## Al2LiPS2 in #119
DD-RSH-CAM results
theoretical energy band gap: 3.80 eV